Simulation summary

* wurtzite AlN co-doped with Zn (12.5% of cation sites) and Si (12.5% of cation sites), zero stress, single Al36Zn6Si6N48 SQS, homogeneous polarization switching via the nonpolar h-BN-like phase: r2SCAN+rVV10 (remark: not checked against measurements) polarisation switching barrier 288.1 meV per formula unit, energy of the polarization-reversed state with respect to the starting state, for a fixed dopant arrangement -1.5 meV per formula unit, P_s along c (ΔP/2) 137.3 μC cm⁻²
* non-polar orthorhombic HfO2 (space group Pbcn) doped with 6.25 cat.% Er and charge-balanced by oxygen vacancies on 1.56% of oxygen sites, σ = 0, single SQS configuration, Hf30Er2O63: r2SCAN+rVV10 effective coordination number (ECN) of Er 5.4, average bond length of Er 2.212 angstrom, effective coordination number (ECN) of Hf 5.7, average bond length of Hf 2.078 angstrom, effective coordination number (ECN) of O 2.9, average bond length of O 2.084 angstrom
* 2H-MoS2 (P63/mmc) doped on the S site to Br/(Br + S) = 6.25% (2.3×10²¹ cm⁻³), layered bulk crystal, periodically repeated neutral dopants, lattice parameters fixed at the undoped r2SCAN+rVV10 values: r2SCAN+rVV10 (remark: not checked against measurements) average relative change in lattice parameter for an unconstrained cell 0.426 %, stress-free strain along c 0.726 %, eigenstrain perpendicular to the c axis 0.277 %, Δa/a per unit doping concentration 1.85 Å³, calculated E_g(strained) − E_g(unstrained) for the dopant-induced lattice strain alone 0.034 eV
* wurtzite GaN co-doped with Sr (16.7% of cation sites) and Ge (16.7% of cation sites), fully relaxed, single Ga32Sr8Ge8N48 SQS, single domain: DFT-LDA (remark: the same calculation in r2SCAN+rVV10 missed its lab check; linear only in small strains) d31 piezoelectric coefficient -1.9 pm/V, d15 piezoelectric coefficient -5.0 pm/V
* ordered Si0.5Ge0.5 (space group F-43m), Ge primary knock-on atom (PKA), primary knock-on atom with 4 bonds to silicon, 0 K simulation cell of 144 atoms, launched roughly 3° off [100] and 52° from head-on toward a bonded neighbor, launch line passing 1.8 Å from the silicon atom 4.2 Å ahead: r2SCAN molecular dynamics (remark: not checked against measurements) stored energy of the relaxed damage for a recoil energy of 17.2 eV 6.85 eV
* an α-In2Se3-type monolayer of Ga2Se3, in a form with sixfold metals and the middle anion moved along a lattice vector, on its own relaxed lattice: DFT (PBEsol) (remark: not checked against measurements) energy relative to the polar form 111.77 meV per 5-atom cell
* Si(NH2)F2-NH2 + H2O reaction in aqueous solution (Si–N cleavage, silicon nitride cluster model), associative reaction in pure water with 3 more waters included explicitly: PBE0-D3(BJ)/SMD//B3LYP-D4 (remark: this method missed its lab check; in ωB97M-V/SMD it lies below a neighboring minimum, so is no barrier from that side) relative Gibbs energy of TS1 (Si-O formation, 25 °C, separated reactants taken as zero) 29.3 kJ mol⁻¹, relative Gibbs energy of TS2 (hydrogen transfer, 25 °C, separated reactants as zero) 30.0 kJ mol⁻¹, Gibbs free energy change at 25 °C from the separated reactants to the third transition state (2 H transfers) 25.9 kJ mol⁻¹
* InGaZnO4 with an amorphous structure, In atom (bonded to 5 O; 2.73 Å from the defect) at an O vacancy holding one H (charge -1; as H on metal; the missing O was bonded to 1 In and 3 Zn; nearest metals In at 1.4 Å, Zn at 2.2 Å, Zn at 2.4 Å, Zn at 3.0 Å and In at 3.2 Å): HSE06 on r2SCAN geometries (remark: such values missed their lab check, which had only other elements; a learned potential made the glass; metals trap two of the electrons, and in HSE06 such forms are almost never as stable as charge +1; includes a lasting rearrangement of the glass) ¹¹⁵In nuclear quadrupole coupling constant (C_Q) 286 MHz